[r2SCAN] CuAl3P2Se2 [P-4m2]: net moment = 0.00 μB/atom